Compound  Case  Theory  Remark  Net s spin on the atom (in its PAW sphere) [electrons]  Net p spin on the atom (in its PAW sphere) [electrons]  Net d spin on the atom (in its PAW sphere) [electrons]
a-InGaZnO₄ (cooling rate 270 K/ps)  In atom (neighbours O at 2.09, 2.12, 2.12, 2.22, 2.22 and 2.34 Å; nearest metal Ga at 3.13 Å; 4.75 Å from the defect) at an O vacancy (charge +1; the missing O was bonded to 1 In, 1 Ga and 1 Zn; nearest metals Zn at 1.7 Å, Ga at 2.1 Å, In at 2.5 Å, Ga at 3.2 Å and Ga at 3.5 Å)  HSE06 on r²SCAN geometries  a learned potential made the glass; this form is never the stable one in HSE06  0.002  0.002  0.001